Compound & System & Theory & Remark & Segregation energy from the same sort of site in bulk RuAl (negative if bound) (most stable site) [eV] \\
\hline
RuAl (CsCl-type) Σ9[1$\bar{1}$0](221) STGB with Al on Ru sites & solute coverage of 1.25 nm⁻² & RPBE & not checked against measurements & -0.85 \\